Computed values

compound & symmetry & system & functional & remark & result \\
\hline
Ti3Cu4Si2 & P-62m & - & AM05 & doubtful: it includes the strain energy of another functional's geometry & ΔH_f -0.48 eV/atom \\
monoclinic Gd2SiO5 & - & N-for-O substitution (site 2 of 5), 1 out of 20 & PBEsol & doubtful & total magnetic moment per cell 55 μ_B; maximum site-projected spin moment 6.871 μ_B \\